Ba2MgO3 (barium magnesium oxide) (No. 15), (001) face, film 18.7 angstroms in thickness / SG4 / ionization potential (IP) 4.02 eV
V5Ga3 intermetallic (No. 119), (100) face, film 3.6 angstroms in thickness / r2SCAN meta-GGA / density of states within about 0.2 eV of the Fermi energy 0.775 states/eV per atom
TiSiC2 (P3m1) / MACE-MPA-0+D3(BJ) (machine-learned potential) / B_0 182 GPa
HfTaAu intermetallic (No. 129), (100) face, film 6.9 angstroms in thickness / r2SCAN+SOC / WF 3.81 eV